First-principles data

Calculations on a Fm3̄m Pt(100)/I4₁/amd YSi₂(001) junction with r2SCAN+rVV10 yield a work of separation of 5.91 J/m², a shortest distance across of 2.34 Å and a contact potential of 1.32 eV.
Calculations on a Fm3̄m AcH₂(110)/P3̄m1 MgAl₂C₂(0001) junction with r2SCAN+rVV10 (remark: this method failed a lab check: work of separation) yield a work of separation of 0.962 J/m².
Calculations on a F4̄3m TiPtGe(110)/P4̄3m Cu₃VS₄(110) junction with r2SCAN+rVV10 yield a work of separation of 1.72 J/m², a shortest distance across of 2.28 Å and an interface dipole of -1.74 eV.
With r2SCAN+rVV10, we obtain for a P6₃/mmc VP(101̄0)/P6₃/mmc Ru(101̄0) junction a work of separation of 4.30 J/m², a shortest distance across of 2.21 Å and a contact potential of 0.0130 eV.
With r2SCAN+rVV10, we obtain for a P6₃/mmc LaSeF(101̄0)/P4mm BaTiO₃(110) junction, fit 3 a work of separation of 0.632 J/m², a shortest distance across of 2.47 Å and an interface dipole of 0.801 eV.
Calculations on a Fm3̄m LiF(100)/P4/nmm LaCuOS(001) junction with r2SCAN+rVV10 yield a work of separation of 0.540 J/m², a shortest distance across of 2.22 Å and an interface dipole of -1.06 eV.
Calculations on an I4/mcm Cr₅B₃(101)/P6₃/mmc Ru(101̄0) junction with r2SCAN+rVV10 yield a work of separation of 5.71 J/m², a shortest distance across of 2.04 Å and a contact potential of 0.0303 eV.
Calculations on a P6₃/mmc CrSb(0001)/P6₃/mcm Mn₅Ge₃(0001) junction with r2SCAN+rVV10 yield a work of separation of 2.66 J/m², a shortest distance across of 2.62 Å and a contact potential of -0.997 eV.